First-principles data

formula & space group & system & experimental value & theory & remark & result \\
\hline
Al3GaAs4 & No. 8 & - & - & DFT-PBEsol & without LO-TO splitting & highest Γ-point phonon frequency 374 cm⁻¹ \\
Al2GaBSb4 & No. 6 & - & - & optPBE-vdW & doubtful: the gap is so narrow that the bands may be inverted & hole eff. mass (directional harmonic avg.) 0.072 m0 \\
TiSiC2 & No. 115 & external pressure of 1.5 GPa & - & DFT-r2SCAN & - & (V − V0)/V0 -0.769 % \\
Ni2PdW & No. 119 & - & - & MACE-MPA-0 (machine-learned potential) & - & Voigt–Reuss–Hill shear modulus 91.58 GPa; VRH-averaged elastic modulus E 243.7 GPa; elastic stiffness coefficient c11 299.6 GPa; elastic stiffness coefficient c12 224.3 GPa; elastic stiffness coefficient c13 183.9 GPa; elastic stiffness coefficient c33 376.3 GPa \\
antiperovskite InSc3N & No. 221 & - & - & RPA@PBEsol & doubtful: it includes the strain energy of another functional's geometry & heat of formation -1.16 eV atom⁻¹ \\
BaCa3O4 & P4/mmm & - & - & SevenNet-l3i5+D3(BJ) (machine-learned potential) & - & volume 16.2 Å³/atom \\
Zr4GeC2P & P-6m2 & - & - & DFT-r2SCAN & - & volume 16.2 Å³/atom \\
Ag2Cs3Cl & No. 123 & - & - & rev-vdW-DF2 & without LO-TO splitting & highest Γ-point phonon frequency 113 cm⁻¹ \\
2H-WSe2 & P63/mmc & - & band gap 1.2 eV (2H, bulk, indirect) & HSE06+D3(BJ) & - & computed energy band gap 1.49 eV \\
HfZn2O4 & No. 65 & - & - & DFT-r2SCAN & - & orientationally averaged electronic relative permittivity εr,∞ 4.205; long-wavelength refractive index n∞ averaged over polarisation directions 2.051 \\
Ag2Cd2Ca & No. 139 & - & - & DFT-HSE06 & - & D(E) averaged from about 0.2 eV below to about 0.2 eV above EF 0.400 states/eV per atom \\
Ga4NP2Sb & No. 156 & [1-100] axis strained uniaxially by +2% & - & DFT-PBEsol & - & volume 19.8 Å³/atom \\
Al4CuAg & No. 156 & - & - & DFT-PBEsol & doubtful & D(E) averaged from about 0.2 eV below to about 0.2 eV above EF 0.335 states/eV per atom \\
MgBa2SeO6 & No. 225 & - & - & DD-RSH-CAM & - & computed smallest direct gap 4.175 eV \\
MgCaCs2I2Br4 & No. 139 & - & - & PBEsol+D3 & doubtful: it includes the strain energy of another functional's geometry & heat of formation -2.16 eV atom⁻¹ \\
Pd6Cu2AuZn3 & Cmmm & - & - & DFT-PBEsol & - & D(E) averaged from about 0.4 eV below to about 0.4 eV above EF 0.269 states/eV per atom; highest Γ-point phonon frequency of the simulation cell 235.3 cm⁻¹ \\